Calculated properties

| Crystal | Symmetry | System | Theory | Remark | Result |
|---|---|---|---|---|---|
| A-type lanthanum oxide | - | substitutional nickel impurity at the lanthanum site, charge +1, spin 2, about Cs symmetry | PBEsol on HSE06 geometries | a lower, rearranged state exists | net spin on all the La atoms 0.04 electrons; net spin on all the Ni atoms 1.87 electrons; net spin on all the O atoms 2.08 electrons |
| monoclinic zirconia | P21/c, #14 | lanthanum–lanthanum complex (La_Zr–La_Zr), charge -1, spin 1/2, about C1 symmetry | r2SCAN on HSE06 geometries | this charge is never the stable one | net spin on all the La atoms 0.01 electrons; net spin on all the O atoms 1.03 electrons; net spin on all the Zr atoms -0.04 electrons |